DFT results

Si2Cl6 on Ni-terminated δ-Ni2Si(100) (b < a < c setting) with 3.8 CO nm⁻² preadsorbed, in-plane cell area 1.05 nm² by rev-vdW-DF2 (remark: this method missed its lab check on clean surfaces) => adsorption energy ΔE_ads (exothermic negative) -0.65 eV
Si3H8 adsorbed on Si-terminated Mo3Si(110) precovered with 14.8 F per nm², 1.35 nm² cell by r2SCAN+rVV10//rev-vdW-DF2 (remark: the same calculation in rev-vdW-DF2 missed its lab check on clean surfaces; the surface itself rearranges; the layer rearranges into a lower form than its reference; it may split as it lands; may include a further rebuilding of the surface) => adsorption energy ΔE_ads (exothermic negative) -0.43 eV
CH4 adsorbed on bare amorphous Al2O3, coverage 0.90 per nm², intact by HSE06-D3//r2SCAN+rVV10 (remark: not checked against measurements; one small patch, and a learned potential made the glass) => adsorbate binding energy Eb (more negative = stronger binding) -0.28 eV
Ru(Me-amd)2(CO)2 adsorbed on Ru(0001) precovered with 1.3 Me-amd per nm², 1.59 nm² cell, Me-amd: N,N'-dimethylacetamidinate by RPBE//rev-vdW-DF2 (remark: the same calculation in rev-vdW-DF2 missed its lab check on clean surfaces; the search may have missed a lower arrangement of the layer) => adsorption energy ΔE_ads (exothermic negative) -0.05 eV, weakening of adsorption relative to the clean surface (positive if weaker) 0.74 eV
ZnEt2 adsorbed on amorphous Ta2O5 with 4.7 OH per nm², undissociated, 0.79 molecules/nm² by HSE06-D3//r2SCAN+rVV10 (remark: not checked against measurements; one small patch, and a learned potential made the glass; the surface is metastable, as it has a lower form) => adsorbate binding energy Eb (more negative = stronger binding) -1.11 eV
TiCpCl3 adsorbed on Al-terminated γ-TiAl(110) precovered with 17.5 Al per nm², 1.37 nm² cell by rev-vdW-DF2 (remark: this method missed its lab check on clean surfaces; an adsorbed state may be short-lived) => adsorption energy ΔE_ads (exothermic negative) -1.21 eV
ZrCp(NMe2)3 adsorbed on hydroxylated rutile SnO2(110), with 4.7 terminal OH and 4.7 bridging OH per nm², undissociated, 0.78 molecules/nm² by RPBE-D3//r2SCAN+rVV10 (remark: not checked against measurements; the gap nearly closes, so it's sensitive to the cell and method; depends on the slab's thickness; at best metastable, as a reacted form is lower in r2SCAN+rVV10) => adsorbate binding energy Eb (more negative = stronger binding) -0.92 eV
AlH(CH3)2* on Al3Ta(110) (Al-terminated) with 7.2 Br per nm² pre-adsorbed, in-plane cell area 1.4 nm² by r2SCAN+rVV10//rev-vdW-DF2 (remark: the same calculation in rev-vdW-DF2 missed its lab check on clean surfaces; the surface itself rearranges; the layer rearranges into a lower form than its reference; may include a further rebuilding of the surface) => adsorption energy ΔE_ads (exothermic negative) -1.16 eV
MoI4 adsorbed on Zn-precovered Mo(110) with 14.3 Zn atoms per nm², in-plane cell area 1.12 nm² by r2SCAN+rVV10//rev-vdW-DF2 (remark: the same calculation in rev-vdW-DF2 missed its lab check on clean surfaces) => adsorption energy ΔE_ads (exothermic negative) -3.34 eV
SiH2I2 adsorbed on Si(100)-(2×1) with one NH2 and one H per dimer, all NH2 on the same side of the row, undissociated, 0.85 molecules/nm² by RPBE-D3//r2SCAN+rVV10 (remark: not checked against measurements; at best metastable, as a reacted form is lower in r2SCAN+rVV10) => adsorbate binding energy Eb (more negative = stronger binding) -0.49 eV
O2 on clean Ge(111)-(2×2) with adatoms and rest atoms, undissociated, 0.60 molecules/nm² by ωB97M-V//r2SCAN+rVV10 (remark: the same calculation in r2SCAN+rVV10 missed its lab check; at best metastable, as a reacted form is lower in r2SCAN+rVV10; a bond of the surface opens) => adsorbate binding energy Eb (more negative = stronger binding) -1.07 eV
Ni(tmeda)Cl2 adsorbed on Al/Ni-terminated NiAl(110) precovered with 11.0 H per nm², 1.64 nm² cell, tmeda: tetramethylethylenediamine by optB88-vdW//rev-vdW-DF2 (remark: the same calculation in rev-vdW-DF2 missed its lab check on clean surfaces) => adsorption energy ΔE_ads (exothermic negative) -2.07 eV, weakening of adsorption relative to the clean surface (positive if weaker) -0.30 eV
MoCl5* on rutile TiO2(110) fluorinated with 5.2 on-top and 5.2 bridging F per nm², undissociated, 0.87 molecules/nm² by r2SCAN+rVV10 (remark: not checked against measurements; the gap nearly closes, so it's sensitive to the cell and method; depends on the slab's thickness; the surface is metastable, as it has a lower form) => adsorbate binding energy Eb (more negative = stronger binding) -0.71 eV
Ir(C2H4)2(acac)* on Ir(211) with 5.5 pre-adsorbed H* per nm², 1.82 nm² cell, acac: acetylacetonate by rev-vdW-DF2 (remark: this method missed its lab check on clean surfaces) => adsorption energy ΔE_ads (exothermic negative) -2.01 eV
chd adsorbed on Rh(111) precovered with 1.3 hfac per nm², 1.57 nm² cell, chd: 1,3-cyclohexadiene, hfac: hexafluoroacetylacetonate by r2SCAN+rVV10//rev-vdW-DF2 (remark: the same calculation in rev-vdW-DF2 missed its lab check on clean surfaces; the slab's lower magnetic state isn't used) => adsorption energy ΔE_ads (exothermic negative) -3.03 eV
CH3C(CH2)NH2 adsorbed on Ni/Si-terminated NiSi(010) (axes b < a < c) by optB88-vdW//rev-vdW-DF2 (remark: the same calculation in rev-vdW-DF2 missed its lab check) => adsorption energy ΔE_ads (exothermic negative) -2.37 eV, E_form (ref. CH4(g), NH3(g), H2(g)) 0.85 eV